DFT results

Cd₂ZnSeTe₂ in P3m1, trigonal / PBE / min. optical phonon freq. at Γ (imag. as negative): 26.89 1/cm
wurtzite CdSe, under biaxial strain of +1.6% in the (112̄0) plane, other dimensions fixed / PBE / computed lowest direct bandgap: 0.435 eV; vs lab value: unstrained CdSe (P63mc): band gap 1.74 eV (300 K)
TiCr3Al2C2 in P3m1 / PBEsol / lattice parameter a: 2.869 Å / lattice parameter c: 12.84 Å / mass per unit volume: 5.114 g/cm^3 / average nearest-neighbor distance: 2.139 Å
Pb2ZrTiO6 in P4mm / HSE06 / computed lowest direct bandgap: 4.212 eV